{"formula": "V_O + S near the interface of o-Hf0.5Zr0.5O2(100) on amorphous SiO2", "case": "0.3 Å from interface 1, on the orthorhombic Hf0.5Zr0.5O2 side", "xc": "TASK", "remark": "one site in one model; a metastable level in HSE06; includes a wider rearrangement of the stack; the same calculation in HSE06 missed its lab check", "ε(+3/+2) above the valence band of orthorhombic-phase Hf0.5Zr0.5O2 [eV]": 0.57}
{"formula": "O interstitial near the o-Hf0.5Zr0.5O2(100)/a-Al2O3 interface", "case": "4.7 Å into the orthorhombic Hf0.5Zr0.5O2 from interface 2, bonded to 1 Hf + 2 Zr at charge 0, bonded to 2 Hf + 2 Zr at charge -2", "xc": "r2SCAN", "remark": "one site in one model; the defect moves or rebonds away from this site; its depth differs with its charge; the same calculation in HSE06 missed its lab check", "ε(0/-2) above the valence band of orthorhombic-phase Hf0.5Zr0.5O2 [eV]": 1.48}